Simulation summary

r2SCAN on HSE06 geometries run on monoclinic ZrO2 (P21/c), Hf on Zr's site next to Mg on Zr's site, charge -1, spin 1/2, about C1 symmetry, nucleus: Zr with 7 O at 2.03 to 2.25 Å, 2.2 Å from the atom with the most spin (remark: this charge is never the stable one; the isotropic part is numerically unsure by about 3 MHz; the isotropic part lacks core polarization; in a test radical the isotropic part was over 25% off the all-electron value) finished: isotropic ⁹¹Zr hyperfine coupling a = 10.8 MHz
hybrid DFT (HSE06) run on ordered Hf₀.₅Zr₀.₅O₂ (Pc), gallium incorporated on the hafnium sublattice neighboring the oxygen vacancy (Ga_{Hf}–V_{O}), polar orthorhombic phase, Hf and Zr in alternate (001) planes, charge -2, spin 1/2, on the O site with 2 Hf and 1 Zr at a mean 2.11 Å, about C1 symmetry, nucleus: Zr with 7 O at 2.05 to 2.30 Å, with the most spin (remark: hardly checked against measurements for such a metal; much of the isotropic part may be the PAW potential's error; the isotropic part is numerically unsure by about 3 MHz; the orbital term is left out, and may be large; the isotropic part lacks core polarization) finished: isotropic ⁹¹Zr hyperfine coupling a = 32.3 MHz